r2SCAN with a full core hole gives an O atom (neighbours Ga at 1.90 Å (which has 4 O), Zn at 2.00 Å (4 O), Zn at 2.03 Å (4 O), Zn at 2.12 Å (4 O)) in a-GaZnO (Ga:Zn = 1:5) (defect-free, quenched sample 5, 1 eV broadening, energy scale calibrated to ZnO's measured peak) (remark: not checked against measurements; a learned potential made the glass) a peak absorption cross section at the oxygen K edge (1st peak out of 2) of 1.42 Mb and an O K-edge absorption cross section at the 2nd of 2 peaks of 0.49 Mb.
r2SCAN with a full core hole gives an O atom (neighbours Ga at 1.92 Å (which has 4 O), Ga at 1.94 Å (5 O), Ga at 1.97 Å (4 O), In at 2.51 Å (5 O)) in low-density amorphous structure of InGaZnO4 at 4.75 grams per cubic centimetre (defect-free, quenched sample 1, 1 eV broadening, energy scale calibrated to ZnO's measured peak) (remark: not checked against measurements; a learned potential made the glass) an O K-edge XAS cross section at the maximum of the sole peak of 1.39 Mb.
r2SCAN with a full core hole gives an O atom (neighbours Zn at 1.97 Å (which has 4 O), In at 2.20 Å (5 O), In at 2.27 Å (7 O), In at 2.37 Å (6 O); 2.76 Å from the defect) at an O vacancy (charge +2; the missing O was bonded to 3 In; nearest metals In at 2.1 Å, In at 2.6 Å, In at 3.4 Å, In at 3.5 Å and In at 3.5 Å) in amorphous In-Zn oxide (In:Zn = 2:1) (1 eV broadening, energy scale calibrated to ZnO's measured peak) (remark: not checked against measurements; a learned potential made the glass) a peak absorption cross section at the oxygen K edge (1st peak out of 2) of 1.28 Mb and an O K-edge absorption cross section at the 2nd of 2 peaks of 0.68 Mb.
r2SCAN with a full core hole predicts that an O atom (neighbours Zn at 1.95 Å (which has 4 O), Zn at 1.96 Å (4 O), Zn at 2.01 Å (4 O), In at 2.28 Å (7 O)) in amorphous In-Zn oxide (In:Zn = 1:2) (defect-free, quenched sample 3, 1 eV broadening, energy scale calibrated to ZnO's measured peak) (remark: not checked against measurements; a learned potential made the glass) has a peak absorption cross section at the oxygen K edge (1st peak out of 3) of 0.96 Mb, an O K-edge absorption cross section at the 2nd of 3 peaks of 1.03 Mb and an O K-edge absorption cross section at the 3rd of 3 peaks of 0.40 Mb.
LAK with a full core hole on r2SCAN geometries gives an O atom (neighbours Ga at 1.84 Å (which has 4 O), Ga at 1.89 Å (3 O), Zn at 2.05 Å (4 O); 2.44 Å from the defect) at an O vacancy (charge 0; the missing O was bonded to 2 Ga and 1 Zn; nearest metals Ga at 1.4 Å, Ga at 1.7 Å, Zn at 2.1 Å, Ga at 3.5 Å and Ga at 3.8 Å) in amorphous Ga-Zn oxide (Ga:Zn = 2:1) (1 eV broadening, energy scale calibrated to ZnO's measured peak) (remark: not checked against measurements; a learned potential made the glass) a peak absorption cross section at the oxygen K edge (1st peak out of 3) of 1.16 Mb, an O K-edge absorption cross section at the 2nd of 3 peaks of 0.80 Mb and an O K-edge absorption cross section at the 3rd of 3 peaks of 0.50 Mb.
LAK with a full core hole on r2SCAN geometries gives an O atom (neighbours In at 2.11 Å (which has 5 O), In at 2.14 Å (5 O), In at 2.20 Å (5 O); 3.22 Å from the defect) at an O vacancy (charge +2; the missing O was bonded to 3 In; nearest metals In at 2.3 Å, In at 2.5 Å, In at 3.0 Å, In at 3.6 Å and In at 3.7 Å) in a-InZnO (In:Zn = 5:1) (1 eV broadening, energy scale calibrated to ZnO's measured peak) (remark: not checked against measurements; a learned potential made the glass; includes a lasting rearrangement of the glass) a peak absorption cross section at the oxygen K edge (1st peak out of 6) of 0.74 Mb, an O K-edge absorption cross section at the 2nd of 6 peaks of 0.79 Mb, an O K-edge absorption cross section at the 3rd of 6 peaks of 0.78 Mb, an O K-edge absorption cross section at the 4th of 6 peaks of 0.65 Mb, an O K-edge absorption cross section at the 5th of 6 peaks of 0.61 Mb and an O K-edge absorption cross section at the 6th of 6 peaks of 0.39 Mb.
LAK with a full core hole on r2SCAN geometries predicts that an O atom (neighbours Ga at 1.81 Å (which has 4 O), Ga at 1.87 Å (5 O), In at 2.20 Å (6 O)) in amorphous In-Ga oxide (In:Ga = 3:1) (defect-free, quenched sample 5, 1 eV broadening, energy scale calibrated to ZnO's measured peak) (remark: not checked against measurements; a learned potential made the glass) has a peak absorption cross section at the oxygen K edge (1st peak out of 3) of 1.14 Mb, an O K-edge absorption cross section at the 2nd of 3 peaks of 0.74 Mb and an O K-edge absorption cross section at the 3rd of 3 peaks of 0.73 Mb.
r2SCAN with half a core hole predicts that an O atom (of a hydroxyl; neighbours Ga at 1.92 Å (which has 5 O), In at 2.08 Å (5 O); H at 0.980 Å; 0.98 Å from the defect) at interstitial H (charge +1; as a hydroxyl; nearest metals Zn at 2.3 Å, Ga at 2.5 Å, In at 2.6 Å, In at 3.4 Å and In at 3.4 Å) in amorphous In-Ga-Zn oxide (In:Ga:Zn = 4:1:1) (1 eV broadening, energy scale calibrated to ZnO's measured peak) (remark: not checked against measurements; a learned potential made the glass; includes a lasting rearrangement of the glass) has a peak absorption cross section at the oxygen K edge (1st peak out of 2) of 0.78 Mb and an O K-edge absorption cross section at the 2nd of 2 peaks of 1.15 Mb.
r2SCAN with a full core hole predicts that an O atom (neighbours Ga at 1.87 Å (which has 4 O), In at 2.22 Å (5 O), In at 2.22 Å (5 O), In at 2.23 Å (6 O)) in amorphous InGaZnO_x (In/Ga/Zn molar ratio 2/1/3) (defect-free, quenched sample 3, 1 eV broadening, energy scale calibrated to ZnO's measured peak) (remark: not checked against measurements; a learned potential made the glass) has a peak absorption cross section at the oxygen K edge (1st peak out of 4) of 1.00 Mb, an O K-edge absorption cross section at the 2nd of 4 peaks of 0.91 Mb, an O K-edge absorption cross section at the 3rd of 4 peaks of 0.70 Mb and an O K-edge absorption cross section at the 4th of 4 peaks of 0.37 Mb.
r2SCAN with a full core hole predicts that the mean spectrum of 64 random O atoms in a-InGaO (In:Ga = 1:5) (defect-free, 1 eV broadening, energy scale calibrated to ZnO's measured peak) (remark: not checked against measurements; a learned potential made the glass) has an O K-edge XAS cross section at the maximum of the sole peak of 1.12 Mb.
r2SCAN with a full core hole predicts that an O atom (neighbours Zn at 2.02 Å (which has 3 O), Zn at 2.05 Å (4 O), Zn at 2.08 Å (4 O), Zn at 2.11 Å (4 O), Zn at 2.17 Å (4 O); 2.75 Å from the defect) at an O vacancy (charge 0; the missing O was bonded to 4 Zn; nearest metals Zn at 1.7 Å, Zn at 1.8 Å, Zn at 1.9 Å, Zn at 2.1 Å and Zn at 3.2 Å) in a-InZnO (In:Zn = 1:5) (1 eV broadening, energy scale calibrated to ZnO's measured peak) (remark: not checked against measurements; a learned potential made the glass; it may ionize in a larger cell) has a peak absorption cross section at the oxygen K edge (1st peak out of 2) of 1.25 Mb and an O K-edge absorption cross section at the 2nd of 2 peaks of 0.41 Mb.
r2SCAN with a full core hole predicts that the mean spectrum of 8 random O atoms in amorphous In-Ga-Zn oxide (In:Ga:Zn = 2:3:1) (defect-free, quenched sample 3, 1 eV broadening, energy scale calibrated to ZnO's measured peak) (remark: not checked against measurements; a learned potential made the glass) has a peak absorption cross section at the oxygen K edge (1st peak out of 2) of 0.84 Mb and an O K-edge absorption cross section at the 2nd of 2 peaks of 0.86 Mb.
LAK with a full core hole on r2SCAN geometries predicts that an O atom (neighbours In at 2.08 Å (which has 6 O), In at 2.12 Å (6 O), In at 2.19 Å (6 O)) in a-InGaO (In:Ga = 2:1) (defect-free, quenched sample 8, 1 eV broadening, energy scale calibrated to ZnO's measured peak) (remark: not checked against measurements; a learned potential made the glass) has a peak absorption cross section at the oxygen K edge (1st peak out of 3) of 1.00 Mb, an O K-edge absorption cross section at the 2nd of 3 peaks of 0.80 Mb and an O K-edge absorption cross section at the 3rd of 3 peaks of 0.40 Mb.
LAK with a full core hole on r2SCAN geometries predicts that an O atom (neighbours Ga at 1.97 Å (which has 5 O), Ga at 1.99 Å (6 O), In at 2.16 Å (6 O), In at 2.17 Å (6 O)) in amorphous InGaZnO_x (In/Ga/Zn molar ratio 1/4/1) (defect-free, quenched sample 4, 1 eV broadening, energy scale calibrated to ZnO's measured peak) (remark: not checked against measurements; a learned potential made the glass) has a peak absorption cross section at the oxygen K edge (1st peak out of 5) of 0.88 Mb, an O K-edge absorption cross section at the 2nd of 5 peaks of 0.73 Mb, an O K-edge absorption cross section at the 3rd of 5 peaks of 0.69 Mb, an O K-edge absorption cross section at the 4th of 5 peaks of 0.76 Mb and an O K-edge absorption cross section at the 5th of 5 peaks of 0.42 Mb.
LAK with a full core hole on r2SCAN geometries gives an O atom (neighbours Zn at 2.00 Å (which has 4 O), Zn at 2.09 Å (4 O), In at 2.11 Å (5 O), In at 2.20 Å (6 O)) in amorphous InGaZnO_x (In/Ga/Zn molar ratio 1/1/4) (defect-free, quenched sample 6, 1 eV broadening, energy scale calibrated to ZnO's measured peak) (remark: not checked against measurements; a learned potential made the glass) a peak absorption cross section at the oxygen K edge (1st peak out of 3) of 0.98 Mb, an O K-edge absorption cross section at the 2nd of 3 peaks of 0.84 Mb and an O K-edge absorption cross section at the 3rd of 3 peaks of 0.63 Mb.
LAK with a full core hole on r2SCAN geometries gives an O atom (neighbours Ga at 1.88 Å (which has 5 O), Zn at 1.93 Å (4 O), In at 2.13 Å (5 O); 1.88 Å from the defect) at an O vacancy (charge +2; the missing O was bonded to 2 In and 1 Zn; nearest metals Zn at 2.2 Å, In at 2.3 Å, In at 2.9 Å, Ga at 3.0 Å and In at 3.6 Å) in amorphous In-Ga-Zn oxide (In:Ga:Zn = 10:1:1) (1 eV broadening, energy scale calibrated to ZnO's measured peak) (remark: not checked against measurements; a learned potential made the glass) a peak absorption cross section at the oxygen K edge (1st peak out of 5) of 1.19 Mb, an O K-edge absorption cross section at the 2nd of 5 peaks of 0.72 Mb, an O K-edge absorption cross section at the 3rd of 5 peaks of 0.51 Mb, an O K-edge absorption cross section at the 4th of 5 peaks of 0.50 Mb and an O K-edge absorption cross section at the 5th of 5 peaks of 0.42 Mb.